## ordered IrIn₀.₂Ga₀.₈ in P4/mmm, (110) slab, 4.2 Å thick
GGA-PBEsol results
mean density of states in a window of roughly ±0.2 eV centred on EF: 0.843 states/eV per atom

## YPo in Fm3̄m
HISS results
mean density of states in a window of roughly ±0.2 eV centred on EF: 0.571 states/eV per atom
Fermi-surface average of vF: 8.140 10⁵ m/s